Simulation summary

gaseous LaH(NMe2)2, name: bis(dimethylamido)hydridolanthanum; ωB97M-V//ωB97X-D3(BJ); La 6s character of the excess-electron orbital in the relaxed anion 39 %; La 5d character of the excess-electron orbital in the relaxed anion 25 %; share of the attached electron's orbital in the relaxed anion not accounted for by the isolated atoms' occupied shells 32 %; r_rms of the extra electron's orbital in the relaxed anion 3.2 Å